First-principles data

With GGA-PBE, we obtain for NiCo2Si2 (P3m1, no. 156) a cell volume per atom of 12.0 Å³ per atom.
Calculations on ordered W0.5Mo0.5Se0.5S0.5Te (P3m1, no. 156) (+1.5% biaxial strain in the (0001) plane) with HSE06@PBE yield a computed direct gap Eg,dir of 1.118 eV.
With MACE-MPA-0 (machine-learned potential), we obtain for Li2CrF6 (P42/mnm, no. 136) a bulk modulus K of 49 GPa.
Calculations on LiAg7 (Fm-3m, no. 225) with GGA-PBEsol yield a density of states within about 0.2 eV of the Fermi energy of 0.277 states/eV per atom.
Calculations on ordered In0.5Al0.5N (P3m1, no. 156) (+1.5% uniaxial strain along [0001]) with DFT-LDA yield a conduction-band effective mass of 0.13 m_e.
With MACE-MPA-0 (machine-learned potential), we obtain for TaNbSi2 (R-3m) a lowest ω_opt(Γ) (< 0 if imaginary) of 124.7 1/cm.
Calculations on AlRu (Pm-3m, no. 221) (on the lattice of ZrRu) with GGA-PBE yield a density of states within about 0.2 eV of the Fermi energy of 1.157 states/eV per atom and a mean magnitude of the group velocity on the Fermi surface of 4.051 10⁵ m/s.
With SevenNet-0 (machine-learned potential), we obtain for LiMn2Te4 (Fd-3m, no. 227) (remark: without LO-TO splitting) a maximum zone-center phonon frequency (no LO-TO splitting) of 323 1/cm.
Calculations on CoBiTe (P2/m, no. 10) (-1.2% uniaxial strain along [100]) with PET-MAD-S 1.6 (machine-learned potential) yield an energy relative to the unstrained structure of 0.898 meV/atom and a uniaxial stress (tension positive) of -1.073 GPa.
With PBEsol0, we obtain for Sr2TiPbO6 (P4/mmm, no. 123) a computed band gap of 2.07 eV.
With GGA-PBEsol, we obtain for B2 IrAl a lattice constant a of 2.992 angstrom, a theoretical density of 13.59 g/cm3 and a mean nearest-neighbour distance of 2.591 angstrom. Experimentally, it has a = 2.987 Å (B2, Ir-rich, nominal 49 at.% Al, powder metallurgy alloy, XRD) and a density of 13.709 g/cm³ (X-ray).
With RPBE, we obtain for WP (P63/mmc, no. 194) (at 2.5 GPa, started as wurtzite) a density of states within about 0.2 eV of the Fermi energy of 0.921 states/eV per atom and a mean magnitude of the group velocity on the Fermi surface of 4.320 10⁵ m/s.